compound, space group, functional, result
RbZnBe3F9, P-6c2, r2SCAN meta-GGA, maximum e33 over all directions 0.08 C/m²; longitudinal d_max 1.5 pC/N; maximum piezoelectric strain constant in shear 3.0 pC/N; hydrostatic d coefficient magnitude 0.0 pC/N; largest longitudinal piezoelectric voltage constant 39.9 mV m/N; square of the maximum thickness-mode electromechanical coupling factor 0.2 %
tetragonal BaNbO₂N, "P4mm, #99", r2SCAN meta-GGA, maximum e33 over all directions 2.83 C/m²; longitudinal d_max 62.2 pC/N; maximum piezoelectric strain constant in shear 52.8 pC/N; hydrostatic d coefficient magnitude 38.7 pC/N; largest longitudinal piezoelectric voltage constant 208 mV m/N; square of the maximum thickness-mode electromechanical coupling factor 42.6 %
monoclinic niobium oxydiiodide (NbOI₂), "C2, #5", r²SCAN+rVV10 and r²SCAN, maximum e33 over all directions 5.31 C/m²; longitudinal d_max 41.7 pC/N; maximum piezoelectric strain constant in shear 39.0 pC/N; hydrostatic d coefficient magnitude 28.6 pC/N; largest longitudinal piezoelectric voltage constant 100 mV m/N; square of the maximum thickness-mode electromechanical coupling factor 52.9 %
Zr2FePdSb2, I-42d, r2SCAN meta-GGA, maximum e33 over all directions 0.67 C/m²; longitudinal d_max 5.2 pC/N; maximum piezoelectric strain constant in shear 13.2 pC/N; hydrostatic d coefficient magnitude 0.0 pC/N; largest longitudinal piezoelectric voltage constant 19.8 mV m/N; square of the maximum thickness-mode electromechanical coupling factor 0.8 %
tetragonal SnVO₄, "I4₁md, #109", r²SCAN+U and HSE06, maximum e33 over all directions 1.65 C/m²; longitudinal d_max 7.7 pC/N; maximum piezoelectric strain constant in shear 20.4 pC/N; hydrostatic d coefficient magnitude 1.2 pC/N; largest longitudinal piezoelectric voltage constant 16.1 mV m/N; square of the maximum thickness-mode electromechanical coupling factor 1.3 %
SrAs, P-62m, r²SCAN+rVV10 and r²SCAN, maximum e33 over all directions 0.06 C/m²; longitudinal d_max 1.3 pC/N; maximum piezoelectric strain constant in shear 2.7 pC/N; hydrostatic d coefficient magnitude 0.0 pC/N; largest longitudinal piezoelectric voltage constant 16.0 mV m/N; square of the maximum thickness-mode electromechanical coupling factor 0.1 %
monoclinic LaY₃Sc₄O₁₂, "Pm, #6", r2SCAN meta-GGA, maximum e33 over all directions 0.48 C/m²; longitudinal d_max 2.2 pC/N; maximum piezoelectric strain constant in shear 4.3 pC/N; hydrostatic d coefficient magnitude 1.1 pC/N; largest longitudinal piezoelectric voltage constant 8.4 mV m/N; square of the maximum thickness-mode electromechanical coupling factor 0.3 %
orthorhombic NaH₂PO₄·2H₂O, "P2₁2₁2₁, #19", r2SCAN meta-GGA, maximum e33 over all directions 0.05 C/m²; longitudinal d_max 1.4 pC/N; maximum piezoelectric strain constant in shear 3.2 pC/N; hydrostatic d coefficient magnitude 0.0 pC/N; largest longitudinal piezoelectric voltage constant 31.8 mV m/N; square of the maximum thickness-mode electromechanical coupling factor 0.1 %
monoclinic BeSiAsP, "Cc, #9", r2SCAN meta-GGA, maximum e33 over all directions 0.25 C/m²; longitudinal d_max 1.4 pC/N; maximum piezoelectric strain constant in shear 2.2 pC/N; hydrostatic d coefficient magnitude 0.4 pC/N; largest longitudinal piezoelectric voltage constant 15.0 mV m/N; square of the maximum thickness-mode electromechanical coupling factor 0.3 %
orthorhombic Ag₅PS₄Cl₂, "Amm2, #38", r2SCAN meta-GGA, maximum e33 over all directions 0.53 C/m²; longitudinal d_max 17.5 pC/N; maximum piezoelectric strain constant in shear 38.4 pC/N; hydrostatic d coefficient magnitude 2.6 pC/N; largest longitudinal piezoelectric voltage constant 171 mV m/N; square of the maximum thickness-mode electromechanical coupling factor 4.2 %
tetragonal Ta₂Ir₂InSb, "I4̄2d, #122", r2SCAN meta-GGA, maximum e33 over all directions 0.92 C/m²; longitudinal d_max 5.4 pC/N; maximum piezoelectric strain constant in shear 9.5 pC/N; hydrostatic d coefficient magnitude 0.0 pC/N; largest longitudinal piezoelectric voltage constant 22.9 mV m/N; square of the maximum thickness-mode electromechanical coupling factor 1.2 %
Dy3NiGaS7, P63, r²SCAN and HSE06, maximum e33 over all directions 0.90 C/m²; longitudinal d_max 10.6 pC/N; maximum piezoelectric strain constant in shear 11.5 pC/N; hydrostatic d coefficient magnitude 3.8 pC/N; largest longitudinal piezoelectric voltage constant 74.4 mV m/N; square of the maximum thickness-mode electromechanical coupling factor 5.0 %
monoclinic Cu₂MgIn₂S₅, "Cm, #8", r2SCAN meta-GGA, maximum e33 over all directions 0.33 C/m²; longitudinal d_max 4.8 pC/N; maximum piezoelectric strain constant in shear 10.0 pC/N; hydrostatic d coefficient magnitude 0.2 pC/N; largest longitudinal piezoelectric voltage constant 51.2 mV m/N; square of the maximum thickness-mode electromechanical coupling factor 1.0 %
tetragonal CuAl₂AsSe₂, "I4̄m2, #119", r2SCAN meta-GGA, maximum e33 over all directions 0.01 C/m²; longitudinal d_max 0.2 pC/N; maximum piezoelectric strain constant in shear 0.3 pC/N; hydrostatic d coefficient magnitude 0.0 pC/N; largest longitudinal piezoelectric voltage constant 1.8 mV m/N; square of the maximum thickness-mode electromechanical coupling factor 0.0 %
monoclinic TaMo₂O₈, "Cm, #8", r²SCAN+U and HSE06, maximum e33 over all directions 0.81 C/m²; longitudinal d_max 11.4 pC/N; maximum piezoelectric strain constant in shear 15.2 pC/N; largest longitudinal piezoelectric voltage constant 132 mV m/N; square of the maximum thickness-mode electromechanical coupling factor 4.2 %; largest thickness-shear coupling k² 6.6 %
cubic MgMnCr₄Se₈, "F4̄3m, #216", r²SCAN and HSE06, maximum e33 over all directions 0.11 C/m²; longitudinal d_max 1.5 pC/N; maximum piezoelectric strain constant in shear 2.6 pC/N; hydrostatic d coefficient magnitude 0.0 pC/N; largest longitudinal piezoelectric voltage constant 16.1 mV m/N; square of the maximum thickness-mode electromechanical coupling factor 0.1 %
Li₄Al₃Ge₃O₁₂Br sodalite, -, r2SCAN meta-GGA, maximum e33 over all directions 0.22 C/m²; longitudinal d_max 2.7 pC/N; maximum piezoelectric strain constant in shear 4.7 pC/N; hydrostatic d coefficient magnitude 0.0 pC/N; largest longitudinal piezoelectric voltage constant 55.9 mV m/N; square of the maximum thickness-mode electromechanical coupling factor 0.9 %
orthorhombic MgZnS₂, "Pmc2₁, #26", r2SCAN meta-GGA, maximum e33 over all directions 0.39 C/m²; longitudinal d_max 5.6 pC/N; maximum piezoelectric strain constant in shear 8.5 pC/N; hydrostatic d coefficient magnitude 0.2 pC/N; largest longitudinal piezoelectric voltage constant 79.0 mV m/N; square of the maximum thickness-mode electromechanical coupling factor 1.9 %
AgAlP2Se6, C2, r²SCAN+rVV10 and r²SCAN, maximum e33 over all directions 0.18 C/m²; longitudinal d_max 3.0 pC/N; maximum piezoelectric strain constant in shear 6.1 pC/N; hydrostatic d coefficient magnitude 0.4 pC/N; largest longitudinal piezoelectric voltage constant 23.3 mV m/N; square of the maximum thickness-mode electromechanical coupling factor 0.3 %
tetragonal AgGaGeSe₄, "I4̄, #82", r²SCAN+rVV10 and r²SCAN, maximum e33 over all directions 0.17 C/m²; longitudinal d_max 3.5 pC/N; maximum piezoelectric strain constant in shear 7.9 pC/N; hydrostatic d coefficient magnitude 0.0 pC/N; largest longitudinal piezoelectric voltage constant 40.0 mV m/N; square of the maximum thickness-mode electromechanical coupling factor 0.5 %
trigonal GaGeAsS, "P3m1, #156", r²SCAN+rVV10 and r²SCAN, maximum e33 over all directions 0.20 C/m²; longitudinal d_max 2.0 pC/N; maximum piezoelectric strain constant in shear 3.7 pC/N; hydrostatic d coefficient magnitude 0.1 pC/N; largest longitudinal piezoelectric voltage constant 32.3 mV m/N; square of the maximum thickness-mode electromechanical coupling factor 0.4 %
rhombohedral erbium ferroborate (ErFe₃(BO₃)₄), "R32, #155", r²SCAN+U and HSE06, maximum e33 over all directions 0.79 C/m²; longitudinal d_max 7.3 pC/N; maximum piezoelectric strain constant in shear 17.8 pC/N; hydrostatic d coefficient magnitude 0.0 pC/N; largest longitudinal piezoelectric voltage constant 56.1 mV m/N; square of the maximum thickness-mode electromechanical coupling factor 1.5 %
cubic TiRuIrAl, "F4̄3m, #216", r2SCAN meta-GGA, maximum e33 over all directions 0.54 C/m²; longitudinal d_max 1.9 pC/N; maximum piezoelectric strain constant in shear 3.2 pC/N; hydrostatic d coefficient magnitude 0.0 pC/N; largest longitudinal piezoelectric voltage constant 4.3 mV m/N; square of the maximum thickness-mode electromechanical coupling factor 0.2 %
orthorhombic sodium ozonide (NaO₃), "Imm2, #44", r²SCAN and HSE06, maximum e33 over all directions 0.45 C/m²; longitudinal d_max 20.5 pC/N; maximum piezoelectric strain constant in shear 30.4 pC/N; hydrostatic d coefficient magnitude 4.2 pC/N; largest longitudinal piezoelectric voltage constant 464 mV m/N; square of the maximum thickness-mode electromechanical coupling factor 14.9 %
LiInS2, Pna21, r2SCAN meta-GGA, maximum e33 over all directions 0.37 C/m²; longitudinal d_max 7.8 pC/N; maximum piezoelectric strain constant in shear 11.9 pC/N; hydrostatic d coefficient magnitude 0.4 pC/N; largest longitudinal piezoelectric voltage constant 105 mV m/N; square of the maximum thickness-mode electromechanical coupling factor 2.6 %
tetragonal Al₂SiS, "I4̄2d, #122", r2SCAN meta-GGA, maximum e33 over all directions 0.19 C/m²; longitudinal d_max 1.9 pC/N; maximum piezoelectric strain constant in shear 3.8 pC/N; hydrostatic d coefficient magnitude 0.0 pC/N; largest longitudinal piezoelectric voltage constant 17.8 mV m/N; square of the maximum thickness-mode electromechanical coupling factor 0.2 %
monoclinic ZrVSi₂O₇, "C2, #5", r²SCAN+U and HSE06, maximum e33 over all directions 0.41 C/m²; longitudinal d_max 1.9 pC/N; maximum piezoelectric strain constant in shear 3.1 pC/N; hydrostatic d coefficient magnitude 1.9 pC/N; largest longitudinal piezoelectric voltage constant 24.7 mV m/N; square of the maximum thickness-mode electromechanical coupling factor 0.9 %
rhombohedral Zn₃In₂Te₆, "R3, #146", r²SCAN+rVV10 and r²SCAN, maximum e33 over all directions 0.16 C/m²; longitudinal d_max 4.3 pC/N; maximum piezoelectric strain constant in shear 8.0 pC/N; hydrostatic d coefficient magnitude 0.7 pC/N; largest longitudinal piezoelectric voltage constant 42.6 mV m/N; square of the maximum thickness-mode electromechanical coupling factor 0.4 %
tetragonal CsSbClF₃, "I4̄2m, #121", r2SCAN meta-GGA, maximum e33 over all directions 0.33 C/m²; hydrostatic d coefficient magnitude 0.0 pC/N
Ga5P3Te2S, Pmm2, r2SCAN meta-GGA, maximum e33 over all directions 0.25 C/m²; longitudinal d_max 2.3 pC/N; maximum piezoelectric strain constant in shear 5.0 pC/N; hydrostatic d coefficient magnitude 1.8 pC/N; largest longitudinal piezoelectric voltage constant 21.3 mV m/N; square of the maximum thickness-mode electromechanical coupling factor 0.5 %
orthorhombic Cu₃NbSe₂S₂, "Cmm2, #35", r2SCAN meta-GGA, maximum e33 over all directions 0.15 C/m²; longitudinal d_max 3.5 pC/N; maximum piezoelectric strain constant in shear 6.4 pC/N; hydrostatic d coefficient magnitude 0.7 pC/N; largest longitudinal piezoelectric voltage constant 57.3 mV m/N; square of the maximum thickness-mode electromechanical coupling factor 0.6 %
triclinic CAs₂O₅, "P1, #1", r²SCAN+rVV10 and r²SCAN, maximum e33 over all directions 0.80 C/m²; longitudinal d_max 28.6 pC/N; maximum piezoelectric strain constant in shear 50.3 pC/N; hydrostatic d coefficient magnitude 20.7 pC/N; largest longitudinal piezoelectric voltage constant 448 mV m/N; square of the maximum thickness-mode electromechanical coupling factor 24.3 %